formula	space group	method	remark	energy of mixing ΔE_mix (reference states: MoN and WN, both in space group P63/mmc) [meV atom⁻¹]
Mo3W5N8	C2/m	BEEF-vdW	doubtful: it includes the strain energy of another functional's geometry	0.367